Computed values

At the LDA level, Ag₃Ca₄Ge (R3̄m) shows a density of states within about 0.4 eV of the Fermi level of 0.427 states/eV per atom.
At the vdW-DF3-opt2 level, NbTaC₂ (R3m) shows a density of states within about 0.4 eV of the Fermi level of 0.350 states/eV per atom.
At the HSE06 level, a neutral Zr vacancy defect (site 3 of 3) in Nb₄Zr₃N₇ (Cm) (42-atom cell) shows a density of states within about 0.4 eV of the Fermi level of 0.169 states/eV per atom.
At the vdW-DF-C09 level, In on the Bi site (5-fold site) in Bi₂Ag₂Ba (Cmme) (1 in 12) (remark: doubtful) shows a density of states within about 0.4 eV of the Fermi level of 0.327 states/eV per atom.